[r²SCAN] Sn2Si3C2Ge3 (I-4m2), (100) surface, 7.5 Å film (remark: doubtful: it includes the strain energy of another functional's geometry): surface energy per unit area = 1.05 J m-2
[MACE-MPA-0 (machine-learned potential)] Ge2STe (P21/m), (100) surface, 11.5 Å film (remark: doubtful: the cells may differ in a second way, such as a distortion that only some of them made, so their differences needn't come from the stated change): surface energy per unit area = 0.04 J m-2
[LDA] rhombohedral Ni3CuAl3 (R3m), (11-20)-oriented surface, 5.3 Å film (remark: doubtful: it includes the strain energy of another functional's geometry): surface energy per unit area = 1.91 J m-2
[PET-OMat-S (machine-learned potential)] rhombohedral Co2Pt2Ni3 (R-3m), (11-20)-oriented surface, 3.9 Å film: surface energy per unit area = 2.16 J m-2
[PBEsol] trigonal MgCuS2 (P3m1), (11-20)-oriented surface, 5.7 Å film: surface energy per unit area = 0.56 J m-2
[HSE06] orthorhombic La2In (Pnma), (001)-oriented surface, 14.6 Å film (remark: doubtful: it includes the strain energy of another functional's geometry): surface energy per unit area = 0.94 J m-2
[optB86b-vdW] tetragonal Hf3Te (I-4), (110)-oriented surface, 7.9 Å film (remark: doubtful: it includes the strain energy of another functional's geometry): surface energy per unit area = 1.30 J m-2
[r2SCAN+rVV10] Ru2Co2NiAl5 (Amm2), (010) surface, 8.1 Å film (remark: doubtful: it includes the strain energy of another functional's geometry): surface energy per unit area = 2.62 J m-2
[r²SCAN] tetragonal MnFe2B (I-4), (100)-oriented surface, 8.3 Å film: surface energy per unit area = 2.53 J m-2
[HSE06] ZrTaIr2 (P4/mmm), (110) surface, 8.4 Å film (remark: doubtful: it includes the strain energy of another functional's geometry): surface energy per unit area = 2.52 J m-2
[r²SCAN] orthorhombic MnBiO4 (Cmmm), (010)-oriented surface, 13.5 Å film: surface energy per unit area = 0.73 J m-2
[SevenNet-0 (machine-learned potential)] rhombohedral RbAu3Si (R3m), (11-20)-oriented surface, 17.0 Å film: surface energy per unit area = 0.38 J m-2
[HSE06] orthorhombic MgCdHgS3 (Imm2), (010)-oriented surface, 10.3 Å film: surface energy per unit area = 0.41 J m-2
[HSE06] PbSnTe2 (R3m), (11-20) surface, 6.6 Å film: surface energy per unit area = 0.25 J m-2
[SevenNet-l3i5 (machine-learned potential)] BaCoAuP (P4/nmm), (100) surface, 3.8 Å film: surface energy per unit area = 0.53 J m-2
[rev-vdW-DF2] orthorhombic PbClBr (Pnma), (110)-oriented surface, 5.9 Å film (remark: doubtful: it includes the strain energy of another functional's geometry): surface energy per unit area = 0.29 J m-2
[PBEsol] hexagonal Ta2RuN3 (P-62m), (10-10)-oriented surface, 4.4 Å film: surface energy per unit area = 3.40 J m-2
[LDA] tetragonal TiNi2Ga (P4/mmm), (110)-oriented surface, 4.3 Å film (remark: doubtful: it includes the strain energy of another functional's geometry): surface energy per unit area = 1.78 J m-2
[r2SCAN+SOC] orthorhombic NbRhAs2 (Pnma), (100)-oriented surface, 8.5 Å film: surface energy per unit area = 1.67 J m-2
[r²SCAN] tetragonal W2CoPt (I4/mmm), (100)-oriented surface, 9.4 Å film: surface energy per unit area = 3.30 J m-2
[optB86b-vdW+SOC] cubic CoV (Pm-3m), (110)-oriented surface, 8.1 Å film (remark: doubtful: it includes the strain energy of another functional's geometry): surface energy per unit area = 2.53 J m-2
[r2SCAN+SOC] V2GaC MAX phase, (10-10)-oriented surface, 7.5 Å film (remark: doubtful: it includes the strain energy of another functional's geometry): surface energy per unit area = 3.09 J m-2
[PBEsol] tetragonal ScZrN2 (P4/mmm), (110)-oriented surface, 11.3 Å film: surface energy per unit area = 1.59 J m-2
[BEEF-vdW] cubic Sc2IrCo (Fm-3m), (110)-oriented surface, 4.4 Å film (remark: doubtful: it includes the strain energy of another functional's geometry): surface energy per unit area = 1.70 J m-2